DFT results

## polonium dioxide (Fm-3m), substitutional Cl impurity at the O site (ClO)
hybrid DFT (HSE06) results
transition level above valence band (+1/0): 2.58 eV
transition level below conduction band (+1/0): 0.00 eV

## zinc-blende ZnSe, pair made of interstitial H and a substitutional Li impurity at the Zn site (H_i–Li_Zn)
hybrid DFT (HSE06) results
transition level above valence band (0/-2): 2.28 eV
transition level below conduction band (0/-2): 0.14 eV

## Mg5Se4S (Immm), Se vacancy, site 4j at 0.5 0 0.3
hybrid DFT (HSE06) results
remark: further charges may be stable
transition level above valence band (+2/+1): 1.99 eV
transition level below conduction band (+2/+1): 0.71 eV
transition level above valence band (+1/0): 2.13 eV
transition level below conduction band (+1/0): 0.56 eV

## cubic scandia, pair made of interstitial H and an O vacancy (H_i–V_O)
DFT (r2SCAN) results
remark: the atom fills the vacancy
transition level above valence band (+3/+1): 1.38 eV
transition level above valence band (+1/0): 4.24 eV
transition level above valence band (0/-1): 4.43 eV

## indium aluminum antimonide (InAl3Sb4) (P-43m), Al self-interstitial (Al_i)
r2SCAN+rVV10 with HSE06 band edges results
remark: further charges may be stable
transition level above valence band (+3/+2): 0.08 eV
transition level below conduction band (+3/+2): 1.43 eV
transition level above valence band (+2/+1): 0.34 eV
transition level below conduction band (+2/+1): 1.16 eV
transition level above valence band (+1/0): 1.48 eV
transition level below conduction band (+1/0): 0.03 eV

## CuGaSeS (I212121), Cu vacancy (VCu)
hybrid DFT (HSE06) results
transition level above valence band (0/-1): 0.06 eV
transition level below conduction band (0/-1): 1.68 eV

## intermetallic La3Au3Bi4 (I-43d), Au vacancy (VAu)
r2SCAN+rVV10 with HSE06 band edges results
transition level above valence band (0/-1): 0.01 eV
transition level below conduction band (0/-1): 0.76 eV

## Be4Te3Se (P-4m2), interstitial H (H_i)
hybrid DFT (HSE06) results
transition level above valence band (+1/-1): 0.95 eV
transition level below conduction band (+1/-1): 1.67 eV